First-principles data

Task: estimate the r²SCAN result for an In atom (bonded to 5 O; 3.91 Å from the defect) at an O vacancy (charge +2; the missing O was bonded to 2 In, 1 Ga and 1 Zn; nearest metals Zn at 2.0 Å, In at 2.3 Å, In at 2.4 Å, Ga at 2.5 Å and Ga at 2.7 Å) in amorphous 4:2:3 indium-gallium-zinc oxide (remark: not checked against measurements; a learned potential made the glass; without the cell's charged background, about 0.2 eV higher per unit of positive charge; with the core hole its sign may differ).
Answer: In 1s binding energy shift in the initial-state approximation, relative to the In mean in the pristine film 0.25 eV and In 1s BE shift (initial state only, same atom, defective minus pristine) 0.15 eV

Q: What does r²SCAN give for an O atom (neighbours Ga at 1.87 Å (which has 3 O), Ga at 1.89 Å (4 O), In at 2.21 Å (5 O); 2.8 Å from the defect) at an O vacancy (charge +1; the missing O was bonded to 3 Ga; nearest metals Ga at 1.7 Å, Ga at 2.1 Å, Ga at 2.4 Å, Ga at 3.4 Å and In at 3.6 Å) in amorphous 1:4:1 indium-gallium-zinc oxide (remark: a learned potential made the glass; this form is never the stable one in HSE06)?
A: The s-channel spin population in the atom's projector augmented-wave sphere is 0.005 electrons and the p-orbital spin population in the atom's PAW sphere is 0.032 electrons.

Q: What does r²SCAN give for a Ga atom (bonded to 5 O; 3.88 Å from the defect) at interstitial H (charge -1; as H on metal; nearest metals In at 2.1 Å, In at 2.1 Å, Zn at 2.7 Å, Ga at 2.7 Å and In at 2.7 Å) in InGaZnO4 in the amorphous state (remark: such values missed their lab check; a learned potential made the glass; usually not the lowest form at this charge; the sign means little, as η is near 1)?
A: The NQCC C_Q for Ga-71 is -20.0 MHz and the EFG asymmetry parameter η is 0.90.

Task: estimate the PBE0-D3(BJ) result for gaseous AlH2Br.
Answer: interatomic distance between the central aluminum atom and the hydrogen atom of the ligand 1.574 angstrom, interatomic distance between the central aluminum atom and the bromine atom of the ligand 2.252 angstrom, intrinsic atomic orbital charge on the central Al 0.77 e and net Bader charge on the Al center 2.24 e

Task: estimate the r²SCAN+rVV10 result for ethylenediamine adsorbed on α-cristobalite SiO2(101) with 4.9 single silanols per nm² (coverage 0.61 per nm², intact).
Answer: energy cost of deforming the surface to its adsorbed geometry 0.30 eV, E_def(adsorbate) 0.07 eV, interaction energy of the strained adsorbate and surface in the distortion/interaction analysis -1.53 eV and nonlocal dispersion contribution to the adsorption energy -0.21 eV

Q: What does RPBE//PBE0-D3(BJ) give for the gas-phase reaction Si3H8 → SiH3SiSiH3 + H2 (remark: not checked against measurements)?
A: The ΔH_rxn at 298 K is 208.8 kJ mol⁻¹.

Task: estimate the r²SCAN result for slip by 1/2[1-10] on the (111) plane in cubic CdTe (space group F-43m) (in the shuffle set, with 2×10²⁰ free holes per cm³).
Answer: magnitude of the slip vector 4.637 angstrom

Task: estimate the ωB97M-V/C-PCM//B3LYP-D4 result for the solution-phase reaction H3PO4 + Ge(OH)3(OGeF3) → P(O)(OH)2(OGeF3) + Ge(OH)4 (solvent: water) (undissociated molecules at 1 mol/L in pure water, no explicit solvent) (remark: checked against only a few measurements).
Answer: ΔG at 25 °C 18.4 kJ mol⁻¹